Calculated properties

cubic CuZn (space group Pm-3m) (using the AuZn cell parameters) was studied in PET-OMAD-S (machine-learned potential), where its Hill shear modulus equals 12.53 GPa, its Young's modulus (Voigt–Reuss–Hill average) equals 34.20 GPa, its C11 equals 42.81 GPa, its C12 equals 41.74 GPa, its C44 equals 39.22 GPa and its Poisson's ratio (Voigt–Reuss–Hill average) equals 0.365. Measurements on unstrained CuZn (bcc) find a Young's modulus of 98.067 GPa (polycrystal).
Within PET-OMat-S (machine-learned potential), monoclinic TiZrVSi6 (space group P2) is found to have a Hill shear modulus of 96.75 GPa, a Young's modulus (Voigt–Reuss–Hill average) of 236.5 GPa, a Poisson's ratio (Voigt–Reuss–Hill average) of 0.222, a v_L (polycrystal) of 7.720 km/s, a transverse elastic wave velocity in the polycrystal of 4.614 km/s and a θ_D^el of 622.6 K.
orthorhombic CoCu2Al (space group Immm) was studied in PET-OMat-S (machine-learned potential), where its Hill shear modulus equals 37.54 GPa, its Young's modulus (Voigt–Reuss–Hill average) equals 103.9 GPa, its Poisson's ratio (Voigt–Reuss–Hill average) equals 0.384, its v_L (polycrystal) equals 5.188 km/s, its transverse elastic wave velocity in the polycrystal equals 2.250 km/s and its θ_D^el equals 331.2 K.
GaAl5P3As3 (space group P3m1) was studied in GFN1-xTB (tight binding), where its Hill shear modulus equals 33.38 GPa, its Young's modulus (Voigt–Reuss–Hill average) equals 85.81 GPa, its C11 equals 116.0 GPa, its C12 equals 48.79 GPa, its C13 equals 33.53 GPa and its C33 equals 136.1 GPa.
Within PET-OMAD-S (machine-learned potential), PbGeSi4N8 (space group R3m) is found to have a Hill shear modulus of 152.9 GPa, a Young's modulus (Voigt–Reuss–Hill average) of 378.6 GPa, a C11 of 470.8 GPa, a C12 of 168.4 GPa, a C13 of 102.3 GPa and a C33 of 486.2 GPa.
Within PBE, trigonal Cs2SnF6 (space group P-3m1) is found to have a Hill shear modulus of 8.05 GPa, a Young's modulus (Voigt–Reuss–Hill average) of 21.14 GPa, a C11 of 35.78 GPa, a C12 of 15.27 GPa and a C13 of 11.56 GPa.
rhombohedral TaNb4N5 (space group R-3m) was studied in PET-OMat-S (machine-learned potential), where its Hill shear modulus equals 72.41 GPa, its Young's modulus (Voigt–Reuss–Hill average) equals 199.7 GPa, its C11 equals 372.7 GPa, its C12 equals 205.9 GPa, its C13 equals 251.5 GPa and its C33 equals 308.7 GPa.
monoclinic Zr3NiSi4 (space group Pm) was studied in SevenNet-0 (machine-learned potential), where its Hill shear modulus equals 53.23 GPa, its Young's modulus (Voigt–Reuss–Hill average) equals 141.8 GPa, its Poisson's ratio (Voigt–Reuss–Hill average) equals 0.332, its v_L (polycrystal) equals 6.230 km/s, its transverse elastic wave velocity in the polycrystal equals 3.126 km/s and its θ_D^el equals 406.4 K.